{"formula": "tetragonal GaFe2Mn", "sg": "P4/mmm, tetragonal", "xc": "HSE", "remark": "doubtful", "E_form [eV/atom]": -0.07}
{"formula": "cubic Hf4BP3", "sg": "Pm-3m, cubic", "xc": "r²SCAN", "E_form [eV/atom]": -1.18}
{"formula": "tetragonal Hf4CN", "sg": "I4_1md, tetragonal", "xc": "LDA", "remark": "doubtful: it includes the strain energy of another functional's geometry", "E_form [eV/atom]": -1.18}
{"formula": "LiFeF6", "sg": "R-3", "xc": "MS1", "E_form [eV/atom]": -2.00}
{"formula": "trigonal W2MoTa3C3", "sg": "P3m1, trigonal", "xc": "SCAN", "remark": "doubtful: it includes the strain energy of another functional's geometry", "E_form [eV/atom]": -0.32}
{"formula": "TaVN", "sg": "P4/nmm", "xc": "GGA-PBEsol", "E_form [eV/atom]": -1.01}
{"formula": "orthorhombic SrLi2PH", "sg": "Cmcm, orthorhombic", "xc": "HSE", "remark": "doubtful: it includes the strain energy of another functional's geometry", "E_form [eV/atom]": -0.82}
{"formula": "Ti4RuRh", "sg": "P4/mmm", "xc": "AM05", "E_form [eV/atom]": -0.58}
{"formula": "trigonal ZnCd5Se3Te3", "sg": "P3m1, trigonal", "xc": "HSE", "remark": "doubtful: it includes the strain energy of another functional's geometry", "E_form [eV/atom]": -0.66}
{"formula": "trigonal Co2MoTi3", "sg": "P-3m1, trigonal", "xc": "GGA-PBEsol", "E_form [eV/atom]": -0.35}
{"formula": "orthorhombic Ta5Hf3N8", "sg": "Amm2, orthorhombic", "xc": "MACE-MPA-0 (machine-learned potential)", "E_form [eV/atom]": -1.34}
{"formula": "orthorhombic Sc4CSeS2", "sg": "Imma, orthorhombic", "case": "Imma ordered phase, 46% dissimilar pairs", "xc": "HSE", "remark": "doubtful: it includes the strain energy of another functional's geometry", "E_form [eV/atom]": -1.71}
{"formula": "tetragonal Bi2ZnNi9", "sg": "P4/mmm, tetragonal", "xc": "r²SCAN", "E_form [eV/atom]": 0.11}
{"formula": "tetragonal Ni2FeTa", "sg": "P4/mmm, tetragonal", "xc": "RPA@PBEsol", "remark": "doubtful: it includes the strain energy of another functional's geometry", "E_form [eV/atom]": -0.18}
{"formula": "rhombohedral stannic selenide (SnSe2)", "sg": "R-3m, rhombohedral", "xc": "RPA@r2SCAN", "E_form [eV/atom]": -0.43, "lab value": "SnSe2 (P-3m1): formation enthalpy = -124.7 kJ/mol (298 K)"}
{"formula": "triclinic C26H26Cl2N2S3", "sg": "P-1, triclinic", "xc": "rVV10", "E_form [eV/atom]": -0.10}